Calculated properties

* Si(100)-(2×1):Br with one Br on each dimer atom, etch step Br2(g) → Br (held as an anion, near the surface but with no covalent bond to it) + Br (on its neighbour Si and the site's own Si), with the surface's Si-Si (the named bond) parted (the first reaction of Br2 near the Si-Si back bond of (*Si)2SiBr2; once the site has reacted with 1 Br2), 1.18 nm² cell: r2SCAN+rVV10 (remark: includes the strain of a crowded layer; one ligand starts as a bridge to another atom) Br-Br distance at the transition state (a bond that the reaction breaks) 2.34 Å, lower bound on the transition state's imaginary frequency 55 cm-1